BiSbTeSe2 [R3m] / r2SCAN+rVV10 / B/G: 1.63 / longitudinal sound velocity vL: 2.99 km/s / transverse wave speed cT: 1.74 km/s / Debye-averaged speed of sound: 1.93 km/s / characteristic Debye temperature Θ: 185 K / minimum lattice thermal conductivity: 0.37 W/mK
Sc3NbSn2C2 [P3m1] / DFT-r2SCAN (remark: metallic, and in good metals electrons carry most of the heat) / B/G: 1.56 / longitudinal sound velocity vL: 6.05 km/s / transverse wave speed cT: 3.56 km/s / Debye-averaged speed of sound: 3.95 km/s / characteristic Debye temperature Θ: 453 K / minimum lattice thermal conductivity: 1.1 W/mK
Ni20Sn3B6 [Fm-3m] / DFT-r2SCAN (remark: metallic, and in good metals electrons carry most of the heat) / B/G: 2.81 / longitudinal sound velocity vL: 6.16 km/s / transverse wave speed cT: 3.02 km/s / Debye-averaged speed of sound: 3.40 km/s / characteristic Debye temperature Θ: 466 K / minimum lattice thermal conductivity: 1.4 W/mK
MgAg3ZnAl [Cmcm] / DFT-r2SCAN (remark: metallic, and in good metals electrons carry most of the heat) / B/G: 3.31 / longitudinal sound velocity vL: 4.18 km/s / transverse wave speed cT: 1.94 km/s / Debye-averaged speed of sound: 2.18 km/s / characteristic Debye temperature Θ: 255 K / minimum lattice thermal conductivity: 0.69 W/mK